First-principles data

| compound | system | method | remark | result |
|---|---|---|---|---|
| adsorbate-free hexagonal La2O3(0001) | Cl atom (in Cl3Hf; bonded to Hf, and to La of the surface) of the adsorbed product of the step HfCl4 → HfCl3* + Cl*, surface coverage 0.83 nm⁻² | HSE06 ΔSCF on r2SCAN+rVV10 geometries | not checked against measurements; the product may have lower forms; a little less sure, as it converged slowly | Cl 2p3/2 XPS chemical shift referenced to the Cl atom bonded to Hf in the free HfCl4 molecule -2.70 eV |
| AlN(0001), with OH on three in four of the top Al atoms and H2O on the rest | Cl atom (no bond to the surface; accepting 3 H bonds from O) of reacted HfCl4 (split into Cl3Hf (on O) and Cl (with no bond to the surface)), coverage 1.00 per nm² | HSE06 ΔSCF on r2SCAN+rVV10 geometries | not checked against measurements; the slab has an unscreened polarization field; the surface is metastable, as it has a lower form; other products may be lower | Cl 2p3/2 XPS chemical shift referenced to the Cl atom bonded to Hf in the free HfCl4 molecule -4.09 eV |
| hydroxylated m-ZrO2(-111) slab with 4.5 bridge-bonded OH per nm² of surface | Cl atom (bonded to Hf; one of 2 alike) of intact adsorbed HfCl4, surface coverage 0.75 nm⁻² | PBEsol ΔSCF on r2SCAN+rVV10 geometries | not checked against measurements; a bond of the surface opens | Cl 2p3/2 XPS chemical shift referenced to the Cl atom bonded to Hf in the free HfCl4 molecule -3.05 eV |
| Mo(110), with half a layer of O in threefold hollows (2×1) | Cl atom (bonded to Mo, and to 2 Mo of the surface; one of 2 alike) of intact adsorbed MoCl5, coverage 0.89 per nm² | r2SCAN ΔSCF on r2SCAN+rVV10 geometries | not checked against measurements; partly dissociated, with a bond stretched by over 18%; at best metastable, as a reacted form is lower | Cl 2p3/2 XPS chemical shift referenced to Cl bonded to H in the free HCl molecule after addition of the adsorbate-free surface's work function -3.28 eV; ΔBE_initial(Cl 2p3/2) vs. Cl bonded to H in HCl(g), with Φ of the adsorbate-free surface added 0.93 eV; screening term in ΔE_B(Cl 2p3/2) relative to H-bound Cl in HCl(g), with the adsorbate-free work function φ added to the Fermi-referenced E_B -4.21 eV |
| clean Ru(0001) | Cl atom (bonded to Si, and to Ru of the surface; one of 3 alike) of intact adsorbed SiHCl3, surface coverage 0.99 nm⁻² | PBEsol ΔSCF on r2SCAN+rVV10 geometries | not checked against measurements; at best metastable, as a reacted form is lower | Cl 2p3/2 XPS chemical shift referenced to Cl bonded to Si in the free SiHCl3 molecule after addition of the adsorbate-free surface's work function -0.84 eV |
| bare C54-TiSi2(001) | Cl atom (bonded to Si, and to Ti of the surface; Cl-Si 2.17 Å, Cl-surface Ti 2.64 Å) of intact adsorbed Si2Cl6, coverage 0.64 per nm² | RPBE ΔSCF on r2SCAN+rVV10 geometries | not checked against measurements; the thin slab distorts; the surface is metastable, as it has a lower form; partly dissociated, with a bond stretched by over 18%; at best metastable, as a reacted form is lower; a bond of the surface opens | Cl 2p3/2 XPS chemical shift referenced to Cl bonded to Si in the free Si2Cl6 molecule after addition of the adsorbate-free surface's work function -2.81 eV |
| clean Ir(111) | Cl atom (in Cl2Si; bonded to Si, and to Ir of the surface) of reacted SiHCl3 (split into Cl2Si (on Ir), H (on Ir) and Cl (on Ir)), surface coverage 0.98 nm⁻² | RPBE ΔSCF on r2SCAN+rVV10 geometries | not checked against measurements; other products may be lower | Cl 2p3/2 XPS chemical shift referenced to Cl bonded to Si in the free SiHCl3 molecule after addition of the adsorbate-free surface's work function -2.26 eV |
| (2×1)-reconstructed Si(100) surface with one Si–NH2 and one Si–H per dimer, all Si–NH2 on the same side of the row | Cl atom (bonded to Si; Cl-Si 2.18 Å) of intact adsorbed SiH2Cl2, surface coverage 0.85 nm⁻² | HSE06 ΔSCF on r2SCAN+rVV10 geometries | not checked against measurements; at best metastable, as a reacted form is lower | Cl 2p3/2 XPS chemical shift referenced to the Cl atom bonded to Si in the free SiH2Cl2 molecule -3.73 eV |
| clean (10-10) surface of wurtzite ZnO | Cl atom (in Cl3Hf; bonded to Hf, and to Zn of the surface; one of 2 alike) of the adsorbed product of the step HfCl4 → HfCl3* + Cl*, surface coverage 0.75 nm⁻² | r2SCAN ΔSCF on r2SCAN+rVV10 geometries | not checked against measurements; the product may have lower forms | Cl 2p3/2 XPS chemical shift referenced to the Cl atom bonded to Hf in the free HfCl4 molecule -1.59 eV; initial-state component of the Cl 2p3/2 binding energy shift with respect to Cl bound to Hf in gaseous HfCl4 -0.29 eV; screening term in ΔE_B(Cl 2p3/2) relative to Hf-bound Cl in HfCl4(g) -1.30 eV |
| amorphous Si2N2O with 1.7 NH2, 3.4 OH and 3.4 NH per nm² | Cl atom (no bond to the surface; accepting 2 H bonds from N, accepting an H bond from O) of reacted HCl (split into Cl (with no bond to the surface) and H (on N)), surface coverage 0.85 nm⁻² | PBEsol ΔSCF on r2SCAN+rVV10 geometries | not checked against measurements; one small patch, and a learned potential made the glass; the surface is metastable, as it has a lower form; other products may be lower | Cl 2p3/2 XPS chemical shift referenced to the Cl atom bonded to H in the free HCl molecule -5.31 eV |
| amorphous InGaZnO4 with 6.9 OH per nm² | Cl atom (bonded to B, and to Zn of the surface) of intact adsorbed BCl3, coverage 0.86 per nm² | PBEsol ΔSCF on r2SCAN+rVV10 geometries | not checked against measurements; one small patch, and a learned potential made the glass; the surface is metastable, as it has a lower form; a bond of the surface opens | Cl 2p3/2 XPS chemical shift referenced to the Cl atom bonded to B in the free BCl3 molecule -2.92 eV |
| Si0.5Ge0.5(100)-2×1 with 1 ML of H (one on every dimer atom) | Cl atom (bonded to Si of the surface) of reacted GeCl4 (split into Cl3Ge (on Ge) and Cl (on Si)), surface coverage 0.82 nm⁻² | r2SCAN ΔSCF on r2SCAN+rVV10 geometries | not checked against measurements; one random arrangement of the alloy; other products may be lower | Cl 2p3/2 XPS chemical shift referenced to the Cl atom bonded to Ge in the free GeCl4 molecule -2.69 eV; initial-state component of the Cl 2p3/2 binding energy shift with respect to Cl bound to Ge in gaseous GeCl4 -0.87 eV; screening term in ΔE_B(Cl 2p3/2) relative to Ge-bound Cl in GeCl4(g) -1.82 eV |